Computed values

Calculations on neutral La_Sc in NiScLaP2 (space group P6_3mc, no. 186) (calculated in a cell of 30 atoms) with HSE06 hybrid DFT (remark: doubtful: the average over energy may be far from the value at the Fermi level itself, and can even change the other way) yield an average DOS within approximately ±0.4 eV of the Fermi level of 0.114 states/eV per atom.
Calculations on In_Ti in GaTi2N MAX phase (1 in every 16 substituted) with r2SCAN+D3(BJ) yield an average DOS within approximately ±0.4 eV of the Fermi level of 0.421 states/eV per atom.
With DFT-LDA, we obtain for ScGeTe4 (space group Cmc2_1, no. 36) an average DOS within approximately ±0.4 eV of the Fermi level of 0.438 states/eV per atom.
Calculations on neutral Vac_W in WRb2ClBr5 (space group I4mm, no. 107) (calculated in a cell of 36 atoms) with DFT (PBEsol) (remark: doubtful: a missing or small moment may come from starting with too little spin, or none) yield an average DOS within approximately ±0.4 eV of the Fermi level of 0.595 states/eV per atom.